Calculated properties

AlAs$_{3}$In$_{4}$P$_{2}$ (space group No. 8), neutral In monovacancy (VIn) (site 1 of 4), supercell size: 30 atoms by DFT-r2SCAN -> average outward breathing displacement of the defect's nearest neighbours -0.104 Å, largest atomic shift in the host crystal 0.402 Å
Hf$_{2}$NbO$_{8}$Ta (space group No. 35), neutral O monovacancy (VO) (site 3 of 4), supercell size: 24 atoms by DFT-r2SCAN -> average outward breathing displacement of the defect's nearest neighbours -0.144 Å, largest atomic shift in the host crystal 0.319 Å
Hf$_{2}$Se$_{5}$Te$_{3}$Zr$_{2}$ (space group No. 156), neutral Hf-on-Zr antisite defect (HfZr) (site 1 of 2), supercell size: 36 atoms by r2SCAN+D3(BJ) -> average outward breathing displacement of the defect's nearest neighbours -0.024 Å, largest atomic shift in the host crystal 0.035 Å
AlLa$_{2}$Rh$_{3}$Si$_{4}$ (space group No. 115), neutral Si monovacancy (VSi) (site 2 of 3), supercell size: 30 atoms by DFT-r2SCAN -> average outward breathing displacement of the defect's nearest neighbours -0.123 Å, largest atomic shift in the host crystal 0.124 Å
Mo$_{3}$TiV$_{4}$ (space group No. 123), neutral Ti monovacancy ($\mathrm{v_{Ti}}$), supercell size: 32 atoms by DFT-r2SCAN -> average outward breathing displacement of the defect's nearest neighbours -0.088 Å, largest atomic shift in the host crystal 0.090 Å
AlGa$_{2}$ (space group No. 123), neutral Ga-on-Al antisite defect (GaAl), supercell size: 54 atoms by DFT-r2SCAN -> average outward breathing displacement of the defect's nearest neighbours 0.024 Å, largest atomic shift in the host crystal 0.034 Å
As$_{2}$CdCuLa (space group No. 156), neutral Cd-on-Cu antisite defect (CdCu), supercell size: 45 atoms by DFT-r2SCAN -> average outward breathing displacement of the defect's nearest neighbours 0.111 Å, largest atomic shift in the host crystal 0.131 Å
Co4MnY (space group F-43m), neutral vacancy on the Y sublattice (V(Y)), 24-site supercell by DFT-r2SCAN -> average outward breathing displacement of the defect's nearest neighbours -0.107 Å, largest atomic shift in the host crystal 0.280 Å